* C dangling bond back-bonded to three Si atoms near the interface of SiO2 on the polar faces of 4H-SiC (model 3), at a depth of 0.9 Å in 4H-SiC, measured from interface 2 between its C face (000-1) and SiO2: HSE06 (remark: one site in one model; this method failed its lab check) transition level above valence band of 4H-SiC (0/-1) 1.80 eV